Computed values

| crystal | system | theory | remark | E$_{B}$(As 3d) − E$_{B}$(As 3d, perfect crystal) [eV] |
|---|---|---|---|---|
| cubic boron monoarsenide | copper incorporated on the boron sublattice, charge -2, atom: As with 3 B at 2.05 Å and 1 Cu at 2.21 Å, 2.2 Å from the defect | PBEsol ΔSCF on r2SCAN geometries | such values missed their lab check; one k-point can split like atoms by about 0.3 eV | -1.75 |